Calculated properties

- BaTa2Se2S4 (Cm): optB88-vdW (remark: doubtful: it includes the strain energy of another functional's geometry) ΔH$_{mix}$ relative to BaTa$_2$S$_6$ (C2/m) and BaTa$_2$Se$_6$ (C2/m) -15.71 meV per atom
- monoclinic BaSSe$_5$Ta$_2$ (Cm): r²SCAN (remark: doubtful: the cell and its end members may not have kept one structure) ΔH$_{mix}$ relative to BaTa$_2$S$_6$ (C2/m) and BaTa$_2$Se$_6$ (C2/m) 6.683 meV per atom